First-principles data

At the LDA level, the (010) surface of Hf2Co2Zn (Immm) (10.3 Å film) (remark: doubtful: it includes the strain energy of another functional's geometry) shows a surface energy σ of 2.4 J/m2.